When the (110) surface of Fe2PtAu (space group P4/mmm) (5.7 Å film) is calculated with rMS-RPBEl, the D(E) averaged from about 0.2 eV below to about 0.2 eV above EF is 0.648 states/eV per atom, the spin polarization ratio near the Fermi energy is -47.80 % and the highest spin magnetic moment among all atomic sites is 3.233 Bohr magnetons.

We ran HSE on a substitutional W impurity at the As site in orthorhombic Cu₃AsS₄ (on 1 of 4 sublattice sites) (remark: doubtful: it includes the strain energy of another functional's geometry) and found that its ΔE_sub is 0.10 eV.

When neutral interstitial Ag in SrAg₇Zn₅ (space group C2) (26-atom host supercell) is calculated with HSE, the D(E) averaged from about 0.4 eV below to about 0.4 eV above EF is 0.269 states/eV per atom.

We ran DFT-LDA on a neutral missing In atom (site 3 of 4) in In₈P₇As (space group Pmmm) (32-atom simulation cell, with respect to the elemental phases) (remark: doubtful: it includes the strain energy of another functional's geometry) and found that its energy of formation is 2.22 eV.

When the (110) Ru₃ZnSi₂ surface (space group P4/mmm) (8.2 Å thick layer) is calculated with GGA-PBEsol, the surface energy per unit area is 2.21 J m⁻².

When the (11-20) Ta₂NbWC₃ surface (space group R3m) (4.6 Å thick layer) is calculated with r²SCAN, the WF is 3.98 eV.

We ran TASK on a (10-10) surface slab of CaSn₂ (approximately 12 Å thick, with Pb on the outermost Sn sites) (remark: doubtful) and found that its WF is 3.90 eV.

When a (100) surface slab of Y₈Ag₂Ga (~8 Å thick, indexed on the ordered crystal's axes) is calculated with WC, the D(E) averaged from about 0.2 eV below to about 0.2 eV above EF is 1.278 states/eV per atom.

When the (010) V₂FePt₃ surface (space group Cmmm) (5.7 Å thick layer) is calculated with HSE (remark: not the ground state), the total magnetic moment per atom is 1.45 μ_B/atom.

We ran HSEsol on a (001) film of GaBr2 (about 10 Å thick, with I for the outermost Br) and found that its computed band gap is 3.44 eV.

When a (0001) surface slab of Ru₄Co (~11 Å thick ({111} of the parent cubic lattice), outermost Ru replaced by Fe) is calculated with DFT-LDA (remark: doubtful), the total magnetic moment per atom is 0.40 μ_B/atom.

We ran r²SCAN on a substitutional Cd impurity at the In site (site 2 of 3) in In₃Al₃P₅As (space group P1) (on 1 of 6 sublattice sites) and found that its computed maximum bandgap in the neighbourhood of the Fermi energy is 1.669 eV and its computed electronic gap between occupied and empty levels is 0.000 eV.